Simulation summary

| Compound | Space group | Theory | Atomic volume [Å3/atom] |
|---|---|---|---|
| BaCaSbBr | R-3m | r²SCAN | 38.8 |